Simulation summary

With HSE06, we obtain for AlHf3N2 (space group P63/mmc) a calculated band gap of 0.00 eV. Calculations on CaScCu₂Si₂ (space group P3̄m1) with r2SCAN yield an absorption of a small sphere in water (400 to 700 nm) of 18 μm²/μm³ and an absorption of a small sphere in water (700 to 1350 nm) of 6.0 μm²/μm³. Calculations on Li2ZrGeS4 (space group P2/m) with r2SCAN yield a volume of 18.5 Å³/atom. Calculations on Gd₃Mg₂Au₃Al (space group Amm2) with r2SCAN yield a sizes of spin moments (with spin-orbit coupling, Gd) of 7.15 μB. Calculations on Cs₂AuF (space group Pnma) with r²SCAN+rVV10 yield an electrons per atom (filled shells, Cs 5p) of 5.9, a band centre from the valence band top (filled shells, Cs 5p) of -7.29 eV, an electrons per atom (filled shells, Au 5d) of 10, a band centre from the valence band top (filled shells, Au 5d) of -1.10 eV, an electrons per atom (filled shells, F 2p) of 5.8 and a band centre from the valence band top (filled shells, F 2p) of -2.22 eV. Calculations on Ba₈Y₄CuW₃O₂₄ (space group I4/mmm) with r²SCAN+U yield an energy above hull of 19 meV/atom and a density of 6.80 g/cm³. With r2SCAN, we obtain for SrAu₄Al₂ (space group I4/mmm) (remark: metallic, and in good metals electrons carry most of the heat) a bulk over shear modulus of 3.72, a longitudinal sound speed of 3.52 km/s, a transverse sound speed of 1.57 km/s, a mean sound speed of 1.77 km/s, a Debye temperature of 197 K and a minimum lattice thermal conductivity of 0.52 W/(m K). Calculations on Ca₂RhCuSn₄ (space group Amm2) with r2SCAN yield a colour CIELAB (L*) of 76, a colour CIELAB (a*) of 0.00, a colour CIELAB (b*) of 0.00 and a colour CIELAB (C*) of 0.00. Calculations on Hf₂GaAl₆ (space group C2/m) with r2SCAN yield a states at the Fermi level per eV per atom of its element (Hf 5d) of 0.52, a states at the Fermi level per eV per atom of its element (Ga 4s) of 0.016, a states at the Fermi level per eV per atom of its element (Ga 4p) of 0.078 and a states at the Fermi level per eV per atom of its element (Al 3p) of 0.16. With r2SCAN, we obtain for Li₈SiO₆ (space group P6₃cm) an electron density of states mass of 0.65 m_e, an effective density of conduction states at 300 K of 1.3e+19 per cm³, a distance to the next conduction band of 0.75 eV, a hole mass of 7.9 m_e, a hole density of states mass of 12 m_e and an effective density of valence states at 300 K of 1.1e+21 per cm³. With r2SCAN, we obtain for Hf4Nb2Sn3C3 (space group C2/c) an electrons per atom (filled shells, Hf 5d) of 3.0, an electrons per atom (filled shells, Nb 4d) of 4.1, a band centre from the Fermi level (filled shells, Nb 4d) of -3.12 eV, an electrons per atom (filled shells, Sn 5s) of 1.4, a band centre from the Fermi level (filled shells, Sn 5s) of -8.02 eV and an electrons per atom (filled shells, Sn 5p) of 2.7. Calculations on CrPt₁₂Cu₃ (space group P4/mmm) with r2SCAN yield a mean Bader charge (Cr) of 1.22 e, a mean Bader charge (Pt) of -0.23 e and a mean Bader charge (Cu) of 0.50 e. Calculations on WIrB₄ (space group P6̄m2) with r2SCAN yield a permittivity at 633 nm (ε1) of 8.2 and a permittivity at 633 nm (ε2) of 9.7. Calculations on SrWNiP₂ (space group I4̄m2) with r2SCAN yield a states at the Fermi level of 0.43 per eV per atom. With r2SCAN, we obtain for LaPdPtGe₂ (space group P4/nmm) a bulk modulus of 129 GPa. With r2SCAN, we obtain for La₂AgZn₅ (space group Cmcm) a states at the Fermi level of 0.70 per eV per atom. Calculations on Ba₂GeSe (space group Cmcm) with r²SCAN+rVV10 yield an electrons per atom (filled shells, Ba 5p) of 6.0, a band centre from the Fermi level (filled shells, Ba 5p) of -14.27 eV, an electrons per atom (filled shells, Ge 4s) of 1.6, a band centre from the Fermi level (filled shells, Ge 4s) of -7.95 eV, an electrons per atom (filled shells, Ge 4p) of 3.5 and a band centre from the Fermi level (filled shells, Ge 4p) of -1.88 eV. With r²SCAN+U, we obtain for LiCaTiF6 (space group Cc) a nearest neighbours (Ti–F) of 1.94 Å, a nearest neighbours (Li–F) of 1.99 Å and a nearest neighbours (Ca–F) of 2.26 Å. With r²SCAN shifted to the HSE06 gap, we obtain for KCrZrS4 (space group Pm) a calculated onset above band gap of 0.18 eV, an onset of direct absorption at 10 per μm of 2.48 eV, a direct absorption at 589 nm of 0.60 per μm and an efficiency of an ideal solar cell 0.5 μm thick by direct absorption of 19.4 %. Calculations on La₂Pd₃PtAl₄ (space group P4̄m2) with r2SCAN yield a unscreened plasma energy of free electrons of 4.29 eV, a least unscreened plasma energy over polarisations of 2.85 eV, a lowest plasmon of 12.35 eV, a plasmonic quality −ε1/ε2 at 633 nm of 0.56, a sunlight absorbed by an opaque piece of 34 % and a daylight through a 10 nm film of 36 %. With r2SCAN, we obtain for NaH₅P₂O₆ (space group Cc) a field gradient Vzz (Na) of 0.31 ×10²¹ V/m², a field gradient's asymmetry (Na) of 0.02, a quadrupole coupling size (Na) of 0.790 MHz and a highest NQR line (Na) of 0.395 MHz. With r2SCAN, we obtain for Ta₄Mo₃Cr (space group P4/mmm) a net moment of 0.09 μB/atom. Calculations on Sc₂Cu (space group Cmcm) with r2SCAN yield an energy of formation of -0.14 eV/atom. Calculations on tetragonal Na₃PO₄ with r2SCAN yield an electron mass (in the ab plane) of 0.52 m_e and an electron mass (along c) of 0.53 m_e.